Task: estimate the HSE06 hybrid DFT result for aluminum substituting for boron in Mn₂Co₂₁B₆ (space group Fm3̄m) (sublattice concentration 1/6).
Answer: density of states within about 0.4 eV of the Fermi level 0.291 states/eV per atom, spin polarisation near the Fermi level -27.93 %, net spin moment of the cell 42.63 μB and largest spin moment on one atom 3.919 μB

Task: estimate the DFT-LDA result for CuAl2-type Ta2Ni (space group I4/mcm).
Answer: density of states within about 0.4 eV of the Fermi level 0.935 states/eV per atom

Task: estimate the DFT-LDA result for a neutral H interstitial in TaCu3Zn2 (space group P4/mmm) (24-atom cell).
Answer: density of states within about 0.4 eV of the Fermi level 0.373 states/eV per atom

Task: estimate the DFT (PBEsol) result for indium substituting for tungsten (6-fold site) in W₅Si₃ (pentatungsten trisilicide) (space group C2/c) (sublattice concentration 1/20).
Answer: density of states within about 0.4 eV of the Fermi level 0.584 states/eV per atom